First-principles data

Within GGA-PBEsol, ordered In0.5Ga0.5F3 [R-3] is found to have a bulk modulus B of 26 GPa.
a (110)-oriented Al1 Sc2 Zn1 surface [P4/mmm] (7.0 Å thick film) was studied in GGA-PBEsol, where its computed band gap Eg equals 0.00 eV.
ordered HgSi0.25Ge0.75S [Cm] was studied in GGA-PBEsol, where its ΔEf equals -0.15 eV/atom.
C4 Hf1 N1 Zr4 [I4/mmm] was studied in HSEsol, where its density of electronic states g(E) within roughly 0.2 eV on either side of the Fermi level equals 0.124 states/eV per atom.
Lu_Y (14-fold site) in In2 Pd1 Y6 [P-62m] (1 of 18 replaced) was studied in HSE06, where its substitution energy E_sub equals -0.02 eV.
a (100)-oriented Fe1 Si1 Ta1 surface [Pnma] (9.2 Å thick film) was studied in GGA-PBEsol, where its electron work function equals 5.06 eV.
Within rev-vdW-DF2, the (010) surface of TaRhP [Pnma] (5.6 Å film) (remark: doubtful: it includes the strain energy of another functional's geometry) is found to have a specific surface energy of 2.43 J m⁻².
Co1 Cu1 Ti2 [P4mm] was studied in PBEsol+DMFT, where its largest persistent d-electron local moment in the paramagnet equals 0.490 Bohr magnetons and its instantaneous d-shell moment (maximum over sites) equals 1.669 Bohr magnetons.
Within HSE06, the (001) surface of Sn3AsTe2 [C2/m] (13.1 Å film) is found to have an electron work function of 4.76 eV.
InAl3Sb4 [Cm] was studied in HSE06, where its shortest interatomic distance equals 2.649 Å.
Neutral Si_Ge (site 3 of 3) in ordered CoGe0.625Si0.375 [R3] (32 atoms/cell) was studied in r2SCAN+rVV10, where its density of electronic states g(E) within roughly 0.4 eV on either side of the Fermi level equals 0.507 states/eV per atom.
Mg3 Ru1 Sc2 [P4/mmm] was studied in LDA, where its density of electronic states g(E) within roughly 0.4 eV on either side of the Fermi level equals 0.482 states/eV per atom.